[BEEF-vdW] Al5 Pd1 [I4/mcm], Cd replacing Al (Cd_Al) (9-fold site), sublattice concentration 1/40: average DOS within approximately ±0.4 eV of the Fermi level = 0.300 states/eV per atom
[r2SCAN meta-GGA] Au3 Sb2 [R3̄m], Pb replacing Sb (Pb_Sb), sublattice concentration 1/14: average DOS within approximately ±0.4 eV of the Fermi level = 0.420 states/eV per atom
[DFT (PBEsol)] Ag1 Bi2 O6 Pt1 [R3], neutral H interstitial (Hᵢ), simulation box of 30 atoms (remark: doubtful: the average over energy may be far from the value at the Fermi level itself, and can even change the other way): average DOS within approximately ±0.4 eV of the Fermi level = 0.309 states/eV per atom
[MS2] C1 N3 Y8 [R3̄m]: average DOS within approximately ±0.4 eV of the Fermi level = 0.639 states/eV per atom
[optB88-vdW] Co1 Ir1 La1 [Imma], Pt replacing Co (Pt_Co), with 8.33% platinum: average DOS within approximately ±0.4 eV of the Fermi level = 1.093 states/eV per atom
[HSE06+D3(BJ)] Mo1 Nb1 S8 W2 [Imm2], Bi replacing W (Bi_W), sublattice concentration 1/4: average DOS within approximately ±0.4 eV of the Fermi level = 0.280 states/eV per atom
[DFT (PBEsol)] Al1 Nb2 Ru6 Ti3 [Pmm2] (remark: doubtful: the average over energy may be far from the value at the Fermi level itself, and can even change the other way): average DOS within approximately ±0.4 eV of the Fermi level = 0.506 states/eV per atom
[DFT (PBEsol)] C3 O1 Ti4 [R3̄m], neutral Ti vacancy (V_Ti) (next to 6 C), simulation box of 32 atoms: average DOS within approximately ±0.4 eV of the Fermi level = 0.224 states/eV per atom